DFT results

| Compound | Space group | Case | Theory | Remark | Result |
|---|---|---|---|---|---|
| ZrMoS4 | Pm | - | r²SCAN+D3(BJ) | - | volume 20 Å³ per atom |
| WMoCrC3 | P-6 | - | revTPSS | - | density of states within about 0.2 eV of the Fermi level 0.235 states/eV per atom |
| WC-type NbN | P-6m2 | shear strain of +3.6% between the [11-20] and [0001] directions | DFT (r2SCAN) | - | lowest optical phonon at the zone centre (negative if imaginary) 481.8 cm⁻¹ |
| GaInAs2 | R-3m | - | DFT (LDA) | - | volume 20 Å³ per atom |
| Rb2AuH | R-3m | - | WC | - | elastic Debye temperature 106.4 K |
| CuBiOTe | P4/nmm | - | DFT-PBEsol | - | density of states within about 0.2 eV of the Fermi level 0.102 states/eV per atom |
| H2SO4 | C2/c | at 3 GPa | r²SCAN+D3(BJ) | without LO-TO splitting | top optical phonon 3073 cm⁻¹ |
| Sc4HfCu | P4/mmm | - | hybrid DFT (HSE06) | - | calculated band gap 0.0 eV |
| Au4In7Pd | P-43m | - | AM05 | - | density of states within about 0.4 eV of the Fermi level 0.411 states/eV per atom |
| Mg3Pt2Au | P4/mmm | - | PET-OMAD-S (machine-learned potential) | - | lowest optical phonon at the zone centre (negative if imaginary) 60.79 cm⁻¹ |
| SrTiNb2O8 | C2/m | fixed SrGeNb2O8 cell | HSE12s | - | calculated band gap 4.8 eV |
| ordered PbS0.75Se0.25 | I4/mmm | - | DFT-PBEsol | - | energy of formation -0.5 eV per atom |
| K2Li4AsSb | Pmm2 | - | DD-r²SCANH | - | calculated band gap 1.9 eV |
| Si6CGe5 | C2 | - | N12 | doubtful: it includes the strain energy of another functional's geometry | energy of formation 0.1 eV per atom |
| Rb2AgAuTe2 | P-6m2 | - | DFT-PBEsol | - | lowest optical phonon at the zone centre (negative if imaginary) 31.76 cm⁻¹ |
| IrPtCu2Al4 | Cmm2 | - | hybrid DFT (HSE06) | - | calculated band gap 0.0 eV |